ScAl7N8 [Cm], Ga on Sc's site, an ordered alloy | r2SCAN | QTAIM charge of the Ga atom with the defect in the 0 charge state: 1.66 e
fluorinated beta-Ga₂O₃(010), 11.6 F/nm², top Ga atom (originally bonded to 3 F and 2 O) carrying 1 NMe3, surface area of 1.37 nm² per cell | r2SCAN+rVV10 (remark: the surface is metastable, as it has a lower form) | Bader charge of the Ga atom: 2.02 e | total Bader charge on the ligands: 0.26 e | displacement of the Ga atom toward the vacuum: 0.27 Å | minimum Ga-surface bond length: 1.90 Å | remaining back-bond count of the Ga atom to the surface: 5
Al₇BN₈ [Cm], Ga_Al, ordered alloy, Wyckoff position 4b, coordinated by 4 N at an average distance of 1.90 Å | r2SCAN (remark: may be far off, from a poor partition) | QTAIM charge of the Ga atom with the defect in the +2 charge state: 1.66 e | QTAIM charge of the Ga atom with the defect in the +1 charge state: 1.67 e | QTAIM charge of the Ga atom with the defect in the 0 charge state: 1.64 e
rhombohedral BaTiO₃, Ga_Ba | r2SCAN | QTAIM charge of the Ga atom with the defect in the +1 charge state: 1.88 e | QTAIM charge of the Ga atom with the defect in the -1 charge state: 0.78 e
InN(112̄0) surface without adsorbates, reaction Ga (adatom) + In (top layer) → Ga (top layer) + In (adatom) (incorporation of an adatom), A = 1.40 nm² per surface cell | r2SCAN+rVV10 (remark: includes a rearrangement of the surface) | Bader charge of the Ga atom (in the top layer): 1.51 e
cuprite (Cu₂O), Ga_Cu | r2SCAN | QTAIM charge of the Ga atom with the defect in the +2 charge state: 1.15 e | QTAIM charge of the Ga atom with the defect in the +1 charge state: 0.98 e | QTAIM charge of the Ga atom with the defect in the 0 charge state: 0.74 e
beta-Si₃N₄, Ga_Si | r2SCAN | QTAIM charge of the Ga atom with the defect in the 0 charge state: 1.78 e | QTAIM charge of the Ga atom with the defect in the -1 charge state: 1.78 e
zircon-type HfSiO₄, Ga_Si | r2SCAN | QTAIM charge of the Ga atom with the defect in the -1 charge state: 1.97 e | QTAIM charge of the Ga atom with the defect in the -3 charge state: 1.23 e